Calculated properties

Compound; Space group; Method; Heat of formation [eV per atom]
Sr3SnRuO7; I4mm; r²SCAN; -2.4